Q: What does r²SCAN give for BeAg2SiTe4 (space group I-4, tetragonal)?
A: The lattice parameter a is 6.260 Å and the cell parameter along the c axis is 11.46 Å.

Task: estimate the vdW-DF2 result for neutral V_{Ge} (site 2 of 4) in Ti4Pt3NiGe4 (space group R3m, rhombohedral) (cell size N_atoms = 36) (remark: doubtful: the moment doesn't fit the electron count, so bands are partly filled on this k-mesh).
Answer: cell spin magnetic moment 0.849 Bohr magnetons and max. atomic spin moment ms 0.107 Bohr magnetons

Task: estimate the N12 result for Pb2SnSSe2 (space group Imm2, orthorhombic) (remark: doubtful: the gap is so narrow that the bands may be crossed or inverted).
Answer: calculated minimum direct band gap 0.119 eV

Task: estimate the PET-OMat-S (machine-learned potential) result for NiWP2 (space group P63/mmc).
Answer: formation energy per atom -0.45 eV/atom

Task: estimate the GGA-PBEsol result for neutral V_{Cu} (site 3 of 3) in Mg2ScCu9 (space group C2/m, monoclinic) (relative to the pure elements, supercell of 36 atoms).
Answer: defect formation energy 1.16 eV

Q: What does SOGGA give for the Zr2NbCN2(11-20) surface (space group P-3m1, trigonal) (9.6 Å thick layer) (remark: doubtful: it includes the strain energy of another functional's geometry)?
A: The surface energy γ is 2.88 J/m2.

Q: What does sX-LDA give for a thin (001)-oriented layer of titanium diselenide (TiSe2) (~8 Å thick)?
A: The calculated band-gap energy is 0.21 eV.

Task: estimate the HSE result for S substituting for O (2-fold site) in CdPtRh2O6 (space group Cmmm) (1 in 24).
Answer: ΔE_sub 1.57 eV

Q: What does DFT-LDA give for neutral Ti_{Ga} in Ti4GaSiC2 (space group P-6m2, hexagonal) (cell size N_atoms = 32)?
A: The density of states within about 0.4 eV of the Fermi energy is 0.505 states/eV per atom.

Q: What does mBEEF give for the AlSnO3(10-10) surface (space group P-31m, trigonal) (8.6 Å thick layer) (remark: doubtful: it includes the strain energy of another functional's geometry)?
A: The surface energy γ is 1.08 J/m2.

Task: estimate the GGA-PBEsol result for a thin (100)-oriented layer of CuAl8 (approx. thickness: 8 Å, orientation: {110} (parent cubic basis), substitution: Co for outermost Al).
Answer: density of states within about 0.2 eV of the Fermi energy 0.876 states/eV per atom, spin polarization near EF -38.63 % and max. atomic spin moment ms 0.567 Bohr magnetons

Q: What does vdW-DF-cx give for a thin (100)-oriented layer of MgRh2Zn2 (~14 Å thick, indexed on the ordered crystal's axes)?
A: The calculated band-gap energy is 0.00 eV.

Q: What does EAM (force field) give for the Ag2Al7(11-20) surface (space group P-31m, trigonal) (10.2 Å thick layer)?
A: The surface energy γ is 1.06 J/m2.

Task: estimate the r²SCAN result for In3Al2P5 (space group C2/m, monoclinic).
Answer: volume per atom 18.9 Å³ per atom

Task: estimate the GGA-PBEsol result for La8Sb4AsS3 (space group C2/m).
Answer: volume per atom 29.6 Å³ per atom

Q: What does r²SCAN give for neutral V_{Ga} in InGaAl3P5 (space group P1, triclinic) (cell size N_atoms = 40) (remark: doubtful: the cells may be in different spin or electronic states, so their differences needn't come from the stated change)?
A: The average nearest-neighbor outward relaxation at the defect site is -0.135 Å.

Q: What does PBEsol+D3(BJ) give for a neutral Cs vacancy in Cs2BaI4 (space group C2/m) (28-atom cell, from the pure elements) (remark: doubtful: it includes the strain energy of another functional's geometry)?
A: The defect formation energy is 4.88 eV.

Q: What does GGA-PBEsol give for the Pu2Pd2In(1 0 1) surface (space group P4/mbm, tetragonal) (3.5 Å thick layer) (remark: not the ground state)?
A: The magnetic moment is 2.38 μB per atom.

Task: estimate the r2SCAN+SOC result for Pd2AgSb (space group Fm-3m, cubic).
Answer: formation energy per atom -0.29 eV/atom

Q: What does rVV10 give for Ge4Sb4S5Te5 (space group Cm, monoclinic)?
A: The bulk modulus B0 is 32 GPa.

Q: What does optB86b-vdW give for Hg_{Ga} (site 7 of 7) in Ga7P4As3 (space group Cm, monoclinic) (sublattice concentration 1/14) (remark: doubtful: it includes the strain energy of another functional's geometry)?
A: The ΔE_sub is 1.80 eV.

Task: estimate the r2SCAN+D3(BJ) result for the Ca2ZnO3(1 0 0) surface (space group Cmc2_1, orthorhombic) (11.2 Å thick layer).
Answer: conduction band minimum below the vacuum level 1.02 eV

Q: What does HSE give for the Bi4S5Se(0 1 0) surface (space group C2/m, monoclinic) (4.0 Å thick layer)?
A: The calculated minimum direct band gap is 2.101 eV.

Q: What does optB88-vdW give for ZrPdGe (space group Pnma, orthorhombic) (remark: doubtful: it includes the strain energy of another functional's geometry)?
A: The formation energy per atom is -0.88 eV/atom.